formula	symmetry	case	method	result
Sn2Pb5Se7	C2/m, no. 12	I substitutional on Se (site 4 of 4), site fraction 1/14	DFT-HSE06	computed largest gap near E_F 0.386 eV; computed energy of the lowest unoccupied state relative to the highest occupied state 0.000 eV
KClF2	R-3m	Br substituting for Cl, 1 in 8	DFT-HSE06	computed largest gap near E_F 4.837 eV; computed energy of the lowest unoccupied state relative to the highest occupied state 4.837 eV
Ti2HfMg3N6	C2/m, no. 12	-	r2SCAN+rVV10	computed largest gap near E_F 0.842 eV; computed energy of the lowest unoccupied state relative to the highest occupied state 0.842 eV
β-RbCO2	-	neutral He interstitial defect, supercell size: 32 atoms	TPSS	computed largest gap near E_F 3.292 eV; computed energy of the lowest unoccupied state relative to the highest occupied state 3.292 eV
GaIn2NaF6	Fm-3m, no. 225	-	DFT-HSE06	computed largest gap near E_F 4.092 eV; computed energy of the lowest unoccupied state relative to the highest occupied state 4.092 eV
Ga4In3P5As2	Cm, no. 8	-	DFT-HSE06	computed largest gap near E_F 1.085 eV; computed energy of the lowest unoccupied state relative to the highest occupied state 1.085 eV
wolframite InTaO4	P2/c	Tl substituting for In, 12.5% Tl	GW (G0W0 from PBEsol)	computed largest gap near E_F 4.623 eV; computed energy of the lowest unoccupied state relative to the highest occupied state 4.623 eV
Co2CdF6	P-31m, no. 162	-	DFT-HSE06	computed largest gap near E_F 3.974 eV; computed energy of the lowest unoccupied state relative to the highest occupied state 3.974 eV; maximum spin magnetic moment on a single atom 2.777 Bohr magnetons